{"compound": "AlB₂P₃", "space_group": "P3m1", "system": "under 8 GPa pressure", "method": "LDA", "volume [Å³/atom]": 13.3}
{"compound": "In2O3", "space_group": "Pbcn", "system": "-0.75% uniaxial strain along [010]", "method": "HSE06", "theoretical band gap [eV]": 2.51, "expt.": "In2O3 (Ia-3): optical gap 3.75 eV (undoped)"}